{"compound": "NH-terminated TiN(111) (1 ML of NH on the sites of the next N layer)", "system": "surface N atom (bonded to 3 Ti, and to Mo of the adsorbate; 0.1 Å above the adsorbate-free surface's top heavy atom) beside the adsorbed product of the step N-H* + MoO2Cl2 → N-MoO2Cl* + HCl, 1.08 nm⁻² coverage", "method": "r²SCAN+rVV10", "remark": "an idealized termination; the product may have lower forms", "distance from N to its nearest bonded Ti neighbour [Å]": 2.10, "distance from N to its farthest bonded Ti neighbor [Å]": 2.11, "d(N–Mo_ads) [Å]": 1.86}
{"compound": "dissociation of adsorbed HF into adsorbed F and H on Al/Ni-terminated NiAl(110)", "method": "RPBE//rev-vdW-DF2", "remark": "not checked against measurements", "reaction energy for separately adsorbed reactants and products [eV]": -0.93}
{"compound": "gas-phase negative ion formation via e⁻ + RuO2I → RuOI⁻ + O", "method": "r²SCAN-D4//ωB97X-D3(BJ)", "remark": "not checked against measurements", "minimum energy thermochemically required for the reaction at 0 K [eV]": 2.94}
{"compound": "gaseous Al(nPr)Cl", "system": "name: chloro(propyl)aluminium", "method": "ωB97M-V//ωB97X-D3(BJ)", "Al-centred 3s character of the orbital holding the additional electron in the structurally relaxed anion [%]": 36, "Al-centred 3p character of the orbital holding the additional electron in the structurally relaxed anion [%]": 33, "C-centred 2p character of the orbital holding the additional electron in the structurally relaxed anion [%]": 14, "Cl-centred 3p character of the orbital holding the additional electron in the structurally relaxed anion [%]": 6, "fraction of the relaxed anion's excess-electron orbital outside the occupied free-atom shells [%]": 6, "rms radius of the anion orbital holding the extra electron after geometry relaxation [Å]": 2.1}